Simulation summary

crystal & space group & theory & result \\
\hline
Zr₃InN & R3̄c & r2SCAN meta-GGA & ε2^inter(0.5 eV) 68; ε2^inter(0.75 eV) 41; ε2^inter(1 eV) 34; ε2^inter(1.25 eV) 26; ε2^inter(1.5 eV) 20; ε2^inter(2 eV) 16 \\
Co₃Ga & P6₃/mmc & r2SCAN meta-GGA & ε2^inter(3 eV) 12; ε2^inter(5 eV) 5.9 \\
CaIrPdSi2 & I-4m2 & r2SCAN meta-GGA & ε2^inter(3 eV) 8.0; ε2^inter(5 eV) 6.1 \\
Zr₅Ir₂ & C2/c & r2SCAN meta-GGA & ε2^inter(3 eV) 14; ε2^inter(5 eV) 11 \\
YAlSn₂ & P4/mmm & r2SCAN meta-GGA & ε2^inter(0.5 eV) 99; ε2^inter(0.75 eV) 72; ε2^inter(1 eV) 43; ε2^inter(1.25 eV) 32; ε2^inter(1.5 eV) 30; ε2^inter(2 eV) 21 \\
PtCuAl₄ & P4/mmm & r2SCAN meta-GGA & ε2^inter(3 eV) 11; ε2^inter(5 eV) 5.9 \\
Cu2AuZn & Pmm2 & r2SCAN meta-GGA & ε2^inter(0.5 eV) 80; ε2^inter(0.75 eV) 39; ε2^inter(1 eV) 21; ε2^inter(1.25 eV) 9.6; ε2^inter(1.5 eV) 5.4; ε2^inter(2 eV) 3.3 \\
V2AlC & R-3m & r2SCAN meta-GGA & ε2^inter(3 eV) 15; ε2^inter(5 eV) 11 \\
CaRhGa₃ & I4mm & r2SCAN meta-GGA & ε2^inter(3 eV) 7.2; ε2^inter(5 eV) 6.3 \\
Ca₃NiGe₃ & C2/m & r2SCAN meta-GGA & ε2^inter(3 eV) 11; ε2^inter(5 eV) 6.5 \\
Ti₆Sn₂S & P6̄2m & r2SCAN meta-GGA & ε2^inter(0.5 eV) 52; ε2^inter(0.75 eV) 52; ε2^inter(1 eV) 39; ε2^inter(1.25 eV) 29; ε2^inter(1.5 eV) 32; ε2^inter(2 eV) 19 \\
La₃ZnO & Imma & r²SCAN+rVV10 & ε2^inter(0.5 eV) 61; ε2^inter(0.75 eV) 43; ε2^inter(1 eV) 37; ε2^inter(1.25 eV) 31; ε2^inter(1.5 eV) 27; ε2^inter(2 eV) 22 \\
Sc₂ZrCu₄Ge₄ & Immm & r2SCAN meta-GGA & ε2^inter(0.5 eV) 34; ε2^inter(0.75 eV) 28; ε2^inter(1 eV) 24; ε2^inter(1.25 eV) 23; ε2^inter(1.5 eV) 18; ε2^inter(2 eV) 21 \\
Hf₂MoZn & P4/mmm & r2SCAN meta-GGA & ε2^inter(3 eV) 20; ε2^inter(5 eV) 12 \\
Ti₄Mn₃Rh & Pmmm & r2SCAN meta-GGA & ε2^inter(0.5 eV) 56; ε2^inter(0.75 eV) 42; ε2^inter(1 eV) 37; ε2^inter(1.25 eV) 37; ε2^inter(1.5 eV) 30; ε2^inter(2 eV) 21 \\
YAu₃Ga₂ & C2/m & r2SCAN meta-GGA & ε2^inter(0.5 eV) 86; ε2^inter(0.75 eV) 65; ε2^inter(1 eV) 42; ε2^inter(1.25 eV) 32; ε2^inter(1.5 eV) 31; ε2^inter(2 eV) 21 \\